ZrAuAl (P-62m)
functional: r2SCAN
ΔHf: -0.70 eV per atom

Au5Ag4Pd (P-1)
functional: r2SCAN
ΔHf: -0.08 eV per atom

Ru5Sc2Si3 (Cmc21)
functional: r2SCAN
ΔHf: -0.70 eV per atom

AgCrTaS4 (Imma)
functional: r2SCAN
ΔHf: -0.88 eV per atom

VMnCo2 (P4/mmm)
functional: r2SCAN
ΔHf: -0.06 eV per atom

UPdCl6 (C2/m)
functional: r2SCAN+rVV10
ΔHf: -1.60 eV per atom

PdTaGe (Pnma)
functional: r2SCAN
ΔHf: -0.40 eV per atom

TbScS3 (Pnma)
functional: r2SCAN
ΔHf: -2.31 eV per atom

SnIn2 (Fm-3m)
functional: r2SCAN
ΔHf: 0.06 eV per atom

RhEuRa2O6 (Fm-3m)
functional: r2SCAN
ΔHf: -2.31 eV per atom

Y2Rh6Si (Fm-3m)
functional: r2SCAN
ΔHf: -0.79 eV per atom

SnCoCdO4 (Imma)
functional: r2SCAN+U
ΔHf: -1.60 eV per atom

IrY6As2 (P-62m)
functional: r2SCAN+rVV10
ΔHf: -0.98 eV per atom

YPo (Fm-3m)
functional: r2SCAN+rVV10
ΔHf: -1.14 eV per atom

Zn2P4O12·8H2O (P-1)
functional: r2SCAN
ΔHf: -1.55 eV per atom

Mg3Ir3Cu2B (P-62m)
functional: r2SCAN
ΔHf: -0.35 eV per atom